Calculated properties

compound & space group & method & reflectance at a wavelength of 450 nm [%] & reflectance at a wavelength of 550 nm [%] & reflectance at a wavelength of 633 nm [%] & reflectance at a wavelength of 650 nm [%] \\
\hline
tantalum rhodium boride TaRhB & Cmcm & r2SCAN & 51 & 57 & 58 & 58 \\